[optB88-vdW//r2SCAN+rVV10] bare W(110), inhibitor layer of pinacolborane (bound by HBpin → BC6H12O2* + ½ H2), 1.48 nm² cell (remark: r2SCAN+rVV10 missed its lab check on layers' densities and losses): incremental reaction energy per molecule from 0 to 0.7 molecules per nm² = -1.24 eV
[r2SCAN+rVV10] bare cubic TaN(100), distorted, reaction Mo(cht)(CO)3 → C10H7MoO3* + H* (by C-H scission, on the surface's metal atoms; Mo(cht)(CO)3 = tricarbonyl(cycloheptatriene)molybdenum), 1.54 nm² supercell (remark: not checked against measurements; its electronic state is in doubt; the ideal slab's distortion is peculiar to this cell): reaction energy from the separated reactants to the adsorbed products = -3.86 eV
[ωB97M-V//r2SCAN+rVV10] amorphous Al₂O₃ surface with 7.2 F atoms per nm², reaction Ru(tmm)(CO)3 → Ru(tmm)(CO)2* + CO (Ru(tmm)(CO)3 = tricarbonyl(trimethylenemethane)ruthenium) at a full inhibitor layer of aniline (bound by aniline → aniline*; 0.9 per nm²), 1.11 nm² supercell (remark: not checked against measurements; an unconfirmed saddle; one patch of a glass that a learned potential made; the slab has a lower form): ΔE‡ relative to the separated reactants = 1.00 eV, activation barrier from the adsorbed state = 1.75 eV, ΔE_TS, inhibited minus uninhibited surface, each at its best site = 0.51 eV
[transition-state theory on optB88-vdW//r2SCAN+rVV10] bare copper(111), reaction [C6H6N]* + Hf(MeCp)2Me2 → Me* + [C6H6N]Hf(MeCp)2Me (Hf(MeCp)2Me2 = dimethylbis(methylcyclopentadienyl)hafnium) at a full inhibitor layer of aniline (bound by aniline → C6H6N* + ½ H2; 5.4 per nm²), supercell area 1.48 nm², p_gas = 10 Pa (remark: not checked against measurements; a surface atom is drawn up, over an unknown barrier; an inhibitor lifts off the surface, over an unknown barrier; an unconfirmed saddle; the separated products may be too high; with estimated vibrations): log10 of the net rate per site in s⁻¹ at 150 °C, ignoring competing reactions = -17.1, log10 of the net rate per site in s⁻¹ at 250 °C, ignoring competing reactions = -13.2, log10 of the net rate per site in s⁻¹ at 350 °C, ignoring competing reactions = -10.5
[rev-vdW-DF2//r2SCAN+rVV10] OCH₃-functionalized α-cristobalite SiO₂(101) (4.9 groups nm⁻²), tricarbonyl(trimethylenemethane)ruthenium adsorbed, 1.63 nm² supercell (remark: not checked against measurements): energy change on adsorption of the intact molecule (negative if bound) = -0.42 eV
[transition-state theory on r2SCAN+rVV10] Si0.5Ge0.5(100)-(2×1), with one H on each dimer atom, reaction Si-H* + RuO4 → Si-(RuO4·H)*, 1.22 nm² cell, gas at 10 Pa (remark: this method missed its lab check on sticking probabilities; a lower, reacted state exists; one random arrangement of the alloy): log10 of the net rate per site in s⁻¹ at 150 °C, ignoring competing reactions = 4.1, log10 of the net rate per site in s⁻¹ at 250 °C, ignoring competing reactions = 3.8, log10 of the net rate per site in s⁻¹ at 350 °C, ignoring competing reactions = 3.5, log10 of the net rate per site in s⁻¹ at 450 °C, ignoring competing reactions = 3.2
[rev-vdW-DF2//r2SCAN+rVV10] a-Si₃N₄ with an areal density of 4.3 per nm² for NH₂ and 4.3 per nm² for NH, reaction N-H* + Hf(NMe2)4 → N-Hf(NMe2)3* + HNMe2 (Hf(NMe2)4 = tetrakis(dimethylamido)hafnium) at a full inhibitor layer of (3-aminopropyl)triethoxysilane (bound by APTES → SiC9H22NO3* + H*; 1.7 per nm²), less one molecule per cell,, 1.16 nm² supercell (remark: not checked against measurements; its edge-sharing tetrahedra may be unusually reactive; one patch of a glass that a learned potential made; the slab has a lower form): ΔE‡ relative to the separated reactants = -0.46 eV, activation barrier from the adsorbed state = 0.27 eV, ΔE_TS, inhibited minus uninhibited surface, each at its best site = 0.18 eV, reaction energy from the separated reactants to the adsorbed products = -0.61 eV, ΔE, separated reactants → separated products = -0.88 eV
[transition-state theory on optB88-vdW//r2SCAN+rVV10] pristine TiN(100), reaction Co(CO)3(NO) → Co(CO)3* + NO* at a full inhibitor layer of aniline (bound by aniline → C6H6N* + ½ H2; 4.5 per nm²), supercell area 1.78 nm², p_gas = 10 Pa (remark: not checked against measurements; a higher saddle may lie on the way; no saddle was found; the product can fall back, so it assumes a further step that takes 1 s; the products lie above the transition state; with estimated vibrations): log10 of the net rate per site in s⁻¹ at 150 °C, ignoring competing reactions = -35.2, log10 of the net rate per site in s⁻¹ at 250 °C, ignoring competing reactions = -31.5, log10 of the net rate per site in s⁻¹ at 350 °C, ignoring competing reactions = -28.9
[transition-state theory on r2SCAN+rVV10] amorphous HfO2 with 6.7 OH per nm², reaction O-H* + InCp → O-In* + CpH (InCp = (cyclopentadienyl)indium) at a full inhibitor layer of (dimethylamino)trimethylsilane (bound by SiMe3(NMe2) + H* → SiC3H9* + C2H7N; 2.5 per nm²), 1.19 nm² cell, gas at 10 Pa (remark: not checked against measurements; one patch of a glass that a learned potential made; with estimated vibrations): log10 of the net rate per site in s⁻¹ at 150 °C, ignoring competing reactions = -5.7, log10 of the net rate per site in s⁻¹ at 250 °C, ignoring competing reactions = -4.5, log10 of the net rate per site in s⁻¹ at 350 °C, ignoring competing reactions = -3.7
[transition-state theory on optB88-vdW//r2SCAN+rVV10] OH-terminated a-MoO₃ (4.1 OH/nm²) as a model for molybdenum native oxide, bis(ethylcyclopentadienyl)ruthenium adsorbed on a full inhibitor layer of butylphosphonic acid (bound by BuPO3H2 + OH* → PC4H10O3* + H2O; 3.4 per nm²), 1.46 nm² supercell (remark: not checked against measurements; one patch of a glass that a learned potential made; with estimated vibrations): Arrhenius activation energy of molecular desorption at 250 °C = 0.84 eV, log10 of the first-order rate constant for molecular desorption in s⁻¹ at 150 °C = 8.2, log10 of the first-order rate constant for molecular desorption in s⁻¹ at 250 °C = 10.2, log10 of the first-order rate constant for molecular desorption in s⁻¹ at 350 °C = 11.4
[rev-vdW-DF2//r2SCAN+rVV10] OH-terminated wz-CoO(0001), 5.7 bridge-bonded OH per nm², a model for cobalt's native oxide, bis(ethylcyclopentadienyl)ruthenium adsorbed on a full inhibitor layer of (dimethylamino)trimethylsilane (bound by SiMe3(NMe2) + H* → SiC3H9* + C2H7N; 2.8 per nm²), less one molecule per cell,, 1.40 nm² supercell (remark: not checked against measurements; this method nearly closes the oxide's gap): energy change on adsorption of the intact molecule (negative if bound) = -0.83 eV
[transition-state theory on optB88-vdW//r2SCAN+rVV10 (no better than guessing on published processes)] bare Mo(110) versus hydroxylated rutile SnO2(110), with 4.7 terminal OH and 4.7 bridging OH per nm², initial uptake of MoF6 with no inhibitor, precursor gas at 10 Pa (remark: r2SCAN+rVV10 missed its lab check on sticking probabilities; first steps on ideal surfaces, not a film's selectivity; this approach missed its lab check on selectivity; uptake on Mo(110) may be too high): log10(R_Mo(110)/R_SnO₂) for uptake at 250 °C = 2.4, log10(R_Mo(110)/R_SnO₂) for uptake at 400 °C = 2.9, log10(R_Mo(110)/R_SnO₂) for uptake at 550 °C = 3.2
[optB88-vdW//r2SCAN+rVV10] Si(100)-(2×1), with one NH2 and one H on each dimer, and every NH2 on the same side of the row, tetrakis(ethylmethylamido)hafnium adsorbed, 1.18 nm² cell (remark: not checked against measurements; crowded by its periodic images): energy change on adsorption of the intact molecule (negative if bound) = -1.21 eV
[transition-state theory on optB88-vdW//r2SCAN+rVV10] 4H-SiC(0001) with 1 ML of OH (one atop each surface Si), reaction Mo(PhEt)2 → Mo(PhEt)* + PhEt (Mo(PhEt)2 = bis(ethylbenzene)molybdenum), supercell area 0.98 nm², p_gas = 10 Pa (remark: r2SCAN+rVV10 missed its lab check on sticking probabilities; a lower path may exist; an electron probably moves on adsorption; crowded by its periodic images; on the hexagonally stacked one of this polytype's two terraces; the path was followed in a higher electronic state; the saddle covers only part of the step; the saddle may be that of another motion): Arrhenius activation energy of the surface reaction starting from the adsorbed state at 250 °C = 2.23 eV, log k (base 10, k in s⁻¹) for the surface reaction from the adsorbed state at 250 °C = -8.1
[optB88-vdW//r2SCAN+rVV10] bare Ru(0001), reaction CCTBA → C12H9Co2O6* + H* (by C-H scission; CCTBA = dicobalt hexacarbonyl tert-butylacetylene) at a full inhibitor layer of aniline (bound by aniline → C6H6N* + ½ H2; 1.9 per nm²), less one molecule per cell,, 1.57 nm² cell (remark: not checked against measurements): ΔE‡ relative to the separated reactants = -5.93 eV, activation barrier from the adsorbed state = 0.12 eV, ΔE_TS, inhibited minus uninhibited surface, each at its best site = -0.36 eV, reaction energy from the separated reactants to the adsorbed products = -6.62 eV
[transition-state theory on rev-vdW-DF2//r2SCAN+rVV10 (no better than guessing on published processes)] bare Ru(0001) versus hydroxylated wurtzite ZnO(0001), with 5.6 bridging OH per nm², initial uptake of bis(ethylcyclopentadienyl)ruthenium with no inhibitor, precursor gas at 10 Pa (remark: this method missed its lab check on sticking probabilities; first steps on ideal surfaces, not a film's selectivity; this approach missed its lab check on selectivity; uptake on Ru(0001) may be too high; uptake on ZnO may be too high): log10(R_Ru(0001)/R_ZnO) for uptake at 150 °C = 14.5